Calculated properties

At the r²SCAN level, Si on Hf's site next to Sr on Hf's site in HfZrO4 (space group Pc) (polar orthorhombic phase, Hf and Zr in alternate (001) planes, charge -2, C1 symmetry) shows a mean separation of the defect's silicon atom from 4 neighbouring oxygen atoms of 1.673 Å and a net spin magnetic moment of 0 μ_B.
At the r²SCAN level, a complex of a silicon atom occupying an indium lattice site and an oxygen interstitial in c-indium oxide (charge -1, C1 symmetry) (remark: further local modes may be missing) shows a mean separation of the defect's silicon atom from 4 neighbouring oxygen atoms of 1.643 Å and a net spin magnetic moment of 0 μ_B.